First-principles data

NbGeSb [P4/nmm], species: O2 by DFT (r2SCAN) → energy liberated on incorporation of O<sub>2</sub> 7.26 eV per molecule, gravimetric O<sub>2</sub> uptake in the first step 11.1 %
monoclinic niobium ditelluride, species: O2 by vdW-DF-cx → energy liberated on incorporation of O<sub>2</sub> 6.87 eV per molecule, gravimetric O<sub>2</sub> uptake in the first step 3.1 %
Sc<sub>2</sub>Ni<sub>3</sub>Ir [R-3m], species: O2 by DFT (r2SCAN) → energy liberated on incorporation of O<sub>2</sub> 10.89 eV per molecule, gravimetric O<sub>2</sub> uptake in the first step 1.3 %
Co<sub>13</sub>Ir<sub>2</sub> [P-1], species: O2 by DFT (r2SCAN) → energy liberated on incorporation of O<sub>2</sub> 4.78 eV per molecule, gravimetric O<sub>2</sub> uptake in the first step 24.1 %